At the RPA@r2SCAN level, Cr3Ge in P63/mmc shows an enthalpy of formation of 0.02 eV atom⁻¹.